{"compound": "Cu6Au2Ge", "space_group": "P2/m", "method": "r2SCAN", "ε2^inter(0.5 eV)": 104, "ε2^inter(0.75 eV)": 78, "ε2^inter(1 eV)": 46, "ε2^inter(1.25 eV)": 34, "ε2^inter(1.5 eV)": 22, "ε2^inter(2 eV)": 14}
{"compound": "UMn4P2", "space_group": "P4_2/mnm", "method": "r2SCAN", "average volume per atom [Å^3/atom]": 15.1}
{"compound": "CuNi2F6", "space_group": "C2/m", "method": "r²SCAN+U", "formation energy per atom [eV/atom]": -2.08}
{"compound": "LaZrZn2", "space_group": "P4/mmm", "method": "r2SCAN", "nearest-neighbour bond length d(Zr–Zn) [Å]": 2.86, "nearest-neighbour bond length d(La–Zn) [Å]": 3.27}
{"compound": "Sc4Pd3Al", "space_group": "P4/mmm", "method": "r2SCAN", "mean net atomic charge of Sc from Bader analysis [e]": 1.54, "mean net atomic charge of Pd from Bader analysis [e]": -1.65, "mean net atomic charge of Al from Bader analysis [e]": -1.21}
{"compound": "Cs3CaPb2Cl9", "space_group": "P-3m1", "method": "r²SCAN+rVV10", "avg. Bader vol. (Cs) [Å^3]": 42.3, "avg. Bader vol. (Ca) [Å^3]": 12.6, "avg. Bader vol. (Pb) [Å^3]": 22.6, "avg. Bader vol. (Cl) [Å^3]": 35.8}
{"compound": "Ta3Ir", "space_group": "Pm-3n", "method": "r2SCAN", "bulk modulus [GPa]": 260}
{"compound": "La4Ni3Ge", "space_group": "Pmm2", "method": "r2SCAN", "worst-axis resistivity scaling figure of merit ρ0 × λ [×10⁻¹⁶ Ω m²]": 40.3}